Compound	Symmetry	Theory	Result
GaSeCl	Pnnm	DFT-HSE06	computed band gap 3.51 eV
Mg3Si2Te6	P-31c	G0W0 from r2SCAN	computed excess of the least direct gap over the band gap by G0W0, before the exciton 0.04 eV
PbLa2Mo4O16	C2	DFT-r2SCAN	net moment 0.00 μB per atom
Pd3InH	Pm-3m	DFT-r2SCAN	density 10.92 g/cm³; energy above competing phases -76 meV/atom; cohesive energy 3.88 eV/atom; states at Fermi level 0.10 per eV per atom
iron dioxide (FeO2)	Ima2	DFT-r2SCAN	net moment 0.00 μB per atom
ThIrSn	P-62m	DFT-r2SCAN	phonon-limited resistivity at 300 K along the best direction in r2SCAN 25.93 μΩ cm; ratio of the highest to the lowest resistivity by direction in r2SCAN 2.71; phonon-limited resistivity at 77 K by Ziman's formula in r2SCAN 9.67 μΩ cm; rise of the phonon-limited resistivity with temperature at 300 K in r2SCAN 0.34 % per K; Drude lifetime of the electrons at 300 K in r2SCAN 18.9 fs; plasma energy in r2SCAN 2.40 eV
AgWO3(OH)·H2O	P21	DFT-HSE06	computed band gap 3.29 eV
Sr2ScAsS2	I4/mmm	DFT-r2SCAN	energy of formation -2.03 eV per atom